DFT results

Task: estimate the r2SCAN result for an O atom (neighbours Ga at 1.85 Å (which has 4 O), Zn at 2.00 Å (3 O), In at 2.05 Å (5 O), Zn at 2.42 Å (6 O); 2.78 Å from the defect) at an O vacancy (charge 0; the missing O was bonded to 1 In and 2 Zn; nearest metals Zn at 1.7 Å, Zn at 1.8 Å, In at 1.8 Å, In at 3.2 Å and Ga at 3.5 Å) in amorphous In-Ga-Zn oxide (In:Ga:Zn = 3:1:2) (remark: not checked against measurements; a learned potential made the glass; with the core hole its sign may differ).
Answer: initial-state O 1s core-level shift (CLS) from the mean O binding energy in the defect-free film 0.32 eV and ΔE_B(O 1s, initial state) with respect to the same site in the defect-free cell 0.18 eV

Task: estimate the rev-vdW-DF2 result for the C2H4/Ir(100) adsorption system (remark: this method missed its lab check on binding energies).
Answer: ΔG of adsorption at 200 °C and a pressure of 10 Pa, harmonic adsorbate model -0.46 eV, ΔG of adsorption at 300 °C and a pressure of 10 Pa, harmonic adsorbate model -0.21 eV and ΔG of adsorption at 400 °C and a pressure of 10 Pa, harmonic adsorbate model 0.04 eV

Q: What does PBEsol on HSE06 geometries give for the complex formed by a native O interstitial and Ta on the Hf site in ordered Hf0.5Zr0.5O2 (Pc) (polar orthorhombic phase, Hf and Zr in alternate (001) planes, charge -2, spin 1/2, about C1 symmetry)?
A: The net unpaired spin on all hafnium atoms combined is 0.08 electrons, the net unpaired spin on all oxygen atoms combined is 0.28 electrons, the net unpaired spin on all tantalum atoms combined is 0.56 electrons and the net unpaired spin on all zirconium atoms combined is 0.08 electrons.

Task: estimate the HISS result for a regular Si atom (as a self-trapping site) near the interface of HfO2/SiO2 on Si(001) (model 2) (1.9 Å into the amorphous SiO2 from interface 1, the upper (001) face of Si against SiO2, at a site bonded to 4 O, Fermi level at the VBM of Si) (remark: one site in one model; not checked against measurements).
Answer: formation energy for charge 0 with the neutral as-built site as zero 0.00 eV

Q: What does TASK give for an O vacancy with added H and F near the interface of GeO2 on Ge(001) (0.4 Å into the amorphous GeO2 from interface 1) (remark: one site in one model; one charge is only metastable; the same calculation in HSE06 missed its lab check)?
A: The trap energy E_T − E_V for the +2/+1 transition, referenced to the Ge valence band is 1.01 eV, the trap energy E_T − E_V for the +2/0 transition, referenced to the Ge valence band is -0.27 eV and the trap energy E_T − E_V for the +1/0 transition, referenced to the Ge valence band is -1.55 eV.

Task: estimate the ωB97M-V/SMD//B3LYP-D4 result for the aqueous cleavage of the Ge-Si bond of GeH2-Si on an edge of a ten-atom cage cut from silicon and capped with H, as on a (100) face, with Si elsewhere (a cluster model of SiGe) by OH⁻ (3 further explicit waters, etchant at 1 mol/L, direct path with no adduct) (remark: this method missed its lab check; ωB97M-V's barriers for Ge and SiGe are far above those from measured etch rates).
Answer: gas-phase ΔE_el part of the activation Gibbs energy at 25 °C -26.8 kJ/mol, solvation contribution to the Gibbs free energy of activation (implicit solvent, 25 °C) 90.8 kJ/mol, ΔZPVE term in ΔG‡ (25 °C) -3.4 kJ/mol, thermal correction to ΔH‡ at 25 °C (ZPE not included) -0.6 kJ/mol and ΔG‡ − ΔH‡ at 25 °C (entropic term, −TΔS‡) 56.3 kJ/mol

Q: What does TASK give for As on Ga's site with added H near the interface of Al2O3 on cation-terminated In0.5Ga0.5As(001) (9.3 Å into the In0.5Ga0.5As from interface 2, the lower cation-terminated (001) face of In0.5Ga0.5As against Al2O3) (remark: one site in one model; a metastable level in HSE06; the passivant doesn't stay bonded at the defect; the same calculation in HSE06 missed its lab check)?
A: The (+1/0) charge transition level above the VBM of In0.5Ga0.5As is 0.59 eV.

Q: What does transition-state theory on r²SCAN+rVV10 give for the reaction Si-O + H2 → Si-H + H-O of one molecule with one Si-O bond in glassy La2Si2O7 (at one 1.63 Å bond picked as typical, with the attacked Si bonded to 4 O, and the leaving O to 1 Si and 2 La at angles of 103° and 134° to the bond) (remark: not checked against measurements; a learned potential made the glass; other bonds change too; may be several orders of magnitude too high; the search is unsure in glasses with a metal; the highest of 2 saddles; includes the molecule's move from another atom, where it may react more easily; no tunnelling or back reaction)?
A: The lg k at 25 °C (rate constant k in s⁻¹, reactant molecule already beside the bond) is -24.0.

Q: What does r²SCAN+rVV10 give for Ba-doped monoclinic Hf0.5Zr0.5O2 (P21/c) with Ba on 3.12% of cation sites and charge-compensating vacancies on 1.56% of O sites (clamped to the polar phase's (001) plane at -1% biaxial strain, in its own lowest orientation, one quasi-random Zr16Hf15BaO63 cell) (remark: not checked against measurements)?
A: The energy relative to the polar orthorhombic Pca2_1 film is -16.6 meV per formula unit.

Task: estimate the RPBE//r²SCAN+rVV10 result for the reaction BH2* → BH* + H* (decomposition of an adsorbed fragment; the group's H moves to a surface Ge atom that is three or more bonds from its site, and its B atom bonds to a surface Ge atom that is two bonds from its site) at the two atoms of one dimer (Ge-BH2 and Ge-H) on otherwise clean 2×1-reconstructed Ge(001) under an in-plane strain of −1.5% (2.48 nm² cell) (remark: not checked against measurements; the surface rearranged as it relaxed).
Answer: ΔE to the best-site product found 0.15 eV

Q: What does r²SCAN+rVV10 give for wurtzite Zn0.67Mg0.33O with 4.17% uncompensated vacancies on the oxygen sublattice (stress-free, one quasi-random Zn32Mg16O46 cell, lowest unconstrained path found for polarization reversal in 48 formula units) (remark: the saddle is unconfirmed)?
A: The volume per cation site at the transition state is 21.94 Å^3, the axial ratio c/a of the saddle-point configuration is 1.272 and the theoretical bandgap (at the transition state) is 1.7 eV.

Q: What does r²SCAN on HSE06 geometries give for the complex formed by Nb on the Hf site and La on the Hf site in monoclinic HfO2 (P21/c) (charge +2, spin 1, about C1 symmetry, nucleus: Nb with 7 O at 1.87 to 2.27 Å, part of the defect, 7.77 Å from the atom with the most spin) (remark: not checked against measurements; the sign means little, as η is near 1)?
A: The ⁹³Nb quadrupole coupling constant e²Qq/h is 73.2 MHz.